Calculated properties

OH-terminated amorphous SiO₂ (4.1 OH nm⁻²), trimethoxy(propyl)silane adsorbed, supercell area of 1.45 nm² by r2SCAN+rVV10 (remark: one patch of a glass that a learned potential made; the slab has a lower form) → shortest adsorbate–surface O–H distance (O of the adsorbate, H of the surface) 1.68 angstrom, q_Bader of the adsorbed molecule 0.07 e